{"formula": "In2Se3", "sg": "Cmc21", "xc": "HSE", "theoretical lowest direct bandgap [eV]": 1.34, "theoretical E_g^SOC [eV]": 0.90, "expt.": "In2Se3 (phase not stated): smallest direct gap = 1.42 eV (direct), band gap = 1.36 eV"}
{"formula": "silver copper aluminum telluride (AgCuAl₂Te₄)", "sg": "I-42m", "xc": "HSE", "theoretical lowest direct bandgap [eV]": 1.49, "mass density [g/cm3]": 5.25, "E_compound − E_competing phases [meV atom⁻¹]": 24}
{"formula": "SiSeS", "sg": "Pmmn", "xc": "HSE", "theoretical lowest direct bandgap [eV]": 1.94, "theoretical E_g^SOC [eV]": 1.48}
{"formula": "Zn₂AgTlAs₂Se₄S₂", "sg": "I222", "xc": "HSE", "theoretical lowest direct bandgap [eV]": 2.02}